r2SCAN meta-GGA predicts that Ni29Al5P5 [Pmmm, No. 47] has a volume per atom of 11.1 Å3/atom.

r2SCAN meta-GGA gives Hg2Sc3Hf3SnN5 [P3m1, No. 156] (NM calculation) a volume per atom of 14.9 Å3/atom.

HSE06 hybrid DFT gives HgZn6O7 [P21] a volume per atom of 12.6 Å3/atom.

r2SCAN+rVV10 predicts that CsCu4As2 [R-3m, No. 166] has a volume per atom of 19.1 Å3/atom.

r2SCAN+rVV10 predicts that SrLa2Sb2Se3 [P4/nmm, No. 129] has a volume per atom of 28.4 Å3/atom.

r2SCAN meta-GGA gives Sr4Ru3O12 [R-3] a volume per atom of 12.5 Å3/atom.

r2SCAN meta-GGA predicts that ThAl4C4 [I4/m, No. 87] has a volume per atom of 12.5 Å3/atom.

r2SCAN meta-GGA gives Mn2CoNiGe2 [P21/m, No. 11] a volume per atom of 13.3 Å3/atom.

r2SCAN meta-GGA predicts that Ba2Sc8Mg7Zr16C19 [R-3m, No. 166] has a volume per atom of 17.8 Å3/atom.

r2SCAN+rVV10 predicts that SrLa2O4 [R-3m, No. 166] has a volume per atom of 16.7 Å3/atom.

r2SCAN+U+rVV10 gives Co5O8 [P-3m1, No. 164] a volume per atom of 9.5 Å3/atom.

r2SCAN meta-GGA gives TiTaS4 [Cc, No. 9] a volume per atom of 20.9 Å3/atom.

r2SCAN meta-GGA predicts that TaO(AsO4) [P21/c, No. 14] has a volume per atom of 15.4 Å3/atom.

HSE06 hybrid DFT predicts that Cd21Se22S [P-1, No. 2] has a volume per atom of 23.6 Å3/atom.

r2SCAN meta-GGA gives ZrTa2SnC2 [R-3m] a volume per atom of 15.1 Å3/atom.

r2SCAN meta-GGA predicts that Zr7TaNi8As8 [Pm, No. 6] has a volume per atom of 15.1 Å3/atom.